DFT results

wurtzite GaN, complex formed by a Ca dopant on a Ga site and a Mn dopant on a Ga site, charge -1, spin 2, about Cs symmetry, nucleus: Ga with 4 N at 1.91 to 1.97 Å, 3.22 Å from the atom with the most spin, mean of 2 alike
functional: DD-PBE0 on HSE06 geometries
remark: the sign means little, as η is near 1
C$_{Q}$(⁶⁹Ga): 9.91 MHz